Computed values

1. Bi2STeI2 (space group Pm, monoclinic): evGW0@PBEsol calculated Eg 2.01 eV
2. TaCoGe (space group Pnma): BLYP calculated Eg 0.00 eV
3. SrNiGe2 (space group Cmmm), (100) surface, 6.2 Å film: GGA-PBEsol calculated Eg 0.00 eV
4. ordered MgTe0.5Se0.5 (space group P4/mmm, tetragonal): M06-SX calculated Eg 1.70 eV
5. Cr2ZrS4 (space group C2/m), (001) surface, 10.8 Å film: r²SCAN calculated Eg 0.00 eV
6. (100)-oriented LaPdGeP surface (space group P4/nmm, tetragonal), 8.3 Å film: r²SCAN calculated Eg 0.00 eV
7. Ti6SnSb2 (space group P-62m), (10-10) surface, 12.4 Å film: GGA-PBEsol calculated Eg 0.00 eV
8. Ti2V2C3N (space group R-3m, rhombohedral): HLE17 calculated Eg 0.00 eV
9. Sc4AsSe4 (space group I4/m, tetragonal): WC calculated Eg 0.00 eV
10. (11-20)-oriented ordered Zr0.5Ti0.5C surface (space group R-3m, rhombohedral), 4.8 Å film: HSE calculated Eg 0.00 eV
11. (010)-oriented ScTa2Ru surface (space group Immm, orthorhombic), 4.5 Å film: HISS calculated Eg 0.00 eV
12. BaNi2Si, (100) film, about 10 Å thick: HISS+SOC calculated Eg 0.00 eV
13. KBr (space group R3m): LDA calculated Eg 4.29 eV; vs experiment: KBr (phase not stated): band gap = 7.4 eV (from Wannier series limit, n=1 and 2 lines, optical exciton series)
14. Sc6FeSe2 (space group P-62m), (10-10) surface, 6.3 Å film: vdW-DF3-opt2 calculated Eg 0.00 eV
15. Na5InO4 (space group Pmmn), (100) surface, 11.0 Å film: r²SCAN calculated Eg 1.89 eV
16. SrCu3Si2 (space group P63/mmc), (10-10) surface, 3.5 Å film: r²SCAN calculated Eg 0.00 eV
17. ordered CsMg0.5Zn0.5TlF4 (space group Amm2, orthorhombic): MN12-SX calculated Eg 5.28 eV
18. Au2Al, (110) film, about 10 Å thick, with Hg for the outermost Au: LDA calculated Eg 0.00 eV
19. Ag2Te3 (space group Immm), (010) surface, 4.3 Å film: PBEsol+D3(BJ) calculated Eg 0.00 eV
20. Ba2NbN3 (space group C2/c), (001) surface, 19.7 Å film: HSE calculated Eg 2.78 eV
21. (100)-oriented CaTi2WO8 surface (space group C2/m, monoclinic), 10.5 Å film: HISS calculated Eg 3.88 eV
22. theta-Al2O3 (space group C2/m), (100) surface, 22.9 Å film: r²SCAN calculated Eg 5.21 eV; vs experiment: bulk Al2O3 (θ, C2/m): band gap = 7.4 eV
23. (100)-oriented SrPdSi3 surface (space group I4mm, tetragonal), 10.7 Å film: r²SCAN calculated Eg 0.00 eV
24. (100)-oriented ScRh2Si2 surface (space group I4/mmm, tetragonal), 7.9 Å film: HSE calculated Eg 0.00 eV